Simulation summary

optB88-vdW//rev-vdW-DF2 predicts that the reaction Mo(CH2CHCH2)2* + O* → Mo(CH2CHCH2)* + CH2CH(CH2)O* on Mo(110) (remark: the same calculation in rev-vdW-DF2 missed its lab check; only an estimate, as no saddle converged) has an energy barrier measured from the isolated adsorbed reactants of 2.60 eV. optB88-vdW//rev-vdW-DF2 gives cyclo[C(C(CH)(CH3))CHCHC(CH3)CHCH]* + O* → cyclo[C(C(C)(CH3))CHCHC(CH3)CHCH]* + OH* on Ru(0001) (remark: the same calculation in rev-vdW-DF2 missed its lab check) an energy barrier measured from the isolated adsorbed reactants of 1.54 eV. r2SCAN+rVV10//rev-vdW-DF2 gives the reaction Ir(Me-amd)(CO)2* + O* → Ir(Me-amd)(CO)* + CO2* on Ir(111) (Me-amd: N,N'-dimethylacetamidinate) (remark: the same calculation in rev-vdW-DF2 missed its lab check) an energy barrier measured from the isolated adsorbed reactants of 1.52 eV. rev-vdW-DF2 predicts that CCHCHC* + O* -> CCHCC* + OH* on Rh (211) (remark: this method missed its lab check; the barrier may be too low, as DFT didn't follow the whole path) has an energy barrier measured from the isolated adsorbed reactants of 1.62 eV.